[r2SCAN] amorphous InGaZnO4, O atom (bonded to 2 In, 1 Ga and 1 Zn; 3.52 Å from the defect) at an O vacancy holding two H (charge +2; as one H on metal and a hydroxyl; the missing O was bonded to 2 Ga and 1 Zn; nearest metals Ga at 2.0 Å, Zn at 2.1 Å, Ga at 2.5 Å, Ga at 3.1 Å and In at 3.4 Å) (remark: not checked against measurements; a learned potential made the glass; without the cell's charged background, about 0.2 eV higher per unit of positive charge; with the core hole its sign may differ): initial-state contribution to the O 1s binding energy shift from the average over O atoms in the defect-free film = -0.16 eV, initial-state ΔBE(O 1s) vs. the same atom without the defect = 0.17 eV